DFT results

- a-SiO2 (4.1 OH/nm²), reaction [C4H12NSi]* + Ru(chd)(CO)3 → [C4H12NSi]Ru(chd)(CO)2* + CO (Ru(chd)(CO)3 = tricarbonyl(1,3-cyclohexadiene)ruthenium) at a full inhibitor layer of bis(dimethylamino)dimethylsilane (bound by SiMe2(NMe2)2 + H* → SiC4H12N* + C2H7N; 2.1 per nm²), 1.45 nm² cell, gas at 10 Pa: transition-state theory on HSE06-D3(BJ)//r²SCAN+rVV10 (remark: not checked against measurements; an unconfirmed saddle; one patch of a glass that a learned potential made; the separated products may be too high; the slab has a lower form; with estimated vibrations) lg(r_net / s⁻¹) per site, competing pathways excluded, T = 150 °C -16.4, lg(r_net / s⁻¹) per site, competing pathways excluded, T = 250 °C -13.3, lg(r_net / s⁻¹) per site, competing pathways excluded, T = 350 °C -11.2